BaMgAsF (space group P4/nmm), (100) surface plane, 8.7-Å-thick slab; N12-SX; electron affinity (EA): 1.9 eV
PbO (space group Pnma), sheet, 2 layers; hybrid DFT (HSE06); electron affinity (EA): 2.2 eV
ordered In0.2Al0.8P (space group I-4), (100) surface plane, 13.1-Å-thick slab; hybrid DFT (HSE06); electron affinity (EA): 4.2 eV
ZnInNO (space group Pmc21), (010) surface, 5.8 Å film; optB88-vdW (remark: doubtful: the cells may differ in a second way, such as a distortion that only some of them made, so their differences needn't come from the stated change); electron affinity (EA): 4.8 eV